ωB97X-D3(BJ) predicts that gaseous RuO2Br⁻ (singlet, anion of: bromodioxoruthenium) has a vibrational zero-point energy of 0.178 eV.